Calculated properties

InGaZnO4 (amorphous, low density, 5.53 g/cm³), Ga atom (bonded to 4 O; 3.58 Å from the defect) at an O vacancy holding one H (charge +1; as H on metal; the missing O was bonded to 1 Ga and 3 Zn; nearest metals Ga at 1.9 Å, Zn at 2.1 Å, Zn at 2.7 Å, Zn at 3.3 Å and Zn at 3.4 Å) | HSE06 on r²SCAN geometries (remark: such values missed their lab check; a learned potential made the glass) | ⁷¹Ga quadrupolar coupling constant C_Q: 12.5 MHz
a-In–Ga–Zn–O with cation ratio In:Ga:Zn = 1:2:1, Ga atom (bonded to 5 O; to 4 O without the defect; 3.26 Å from the defect) at an O vacancy (charge +2; the missing O was bonded to 3 Ga; nearest metals Ga at 2.5 Å, Ga at 2.7 Å, Ga at 3.3 Å, Zn at 3.3 Å and Zn at 3.4 Å) | r2SCAN (remark: such values missed their lab check; a learned potential made the glass; includes a lasting rearrangement of the glass) | ⁷¹Ga quadrupolar coupling constant C_Q: 22.7 MHz | quadrupolar asymmetry: 0.15
Ga2O3 in the amorphous state, Ga atom (bonded to 5 O; 2.95 Å from the defect) at interstitial H (charge -1; as a hydroxyl; nearest metals Ga at 2.4 Å, Ga at 2.4 Å, Ga at 2.8 Å, Ga at 3.0 Å and Ga at 3.3 Å) | LAK on r²SCAN geometries (remark: such values missed their lab check; a learned potential made the glass; metals trap two of the electrons, and in HSE06 such forms are almost never as stable as charge +1; includes a lasting rearrangement of the glass) | ⁷¹Ga quadrupolar coupling constant C_Q: 21.1 MHz